MACE-MPA-0 (machine-learned potential) run on MgZn2O3 (Cmc21), Cmc21 order with 44% unlike pairs finished: energy relative to the Cmc21 ordering with 33% unlike pairs = -2.154 meV atom⁻¹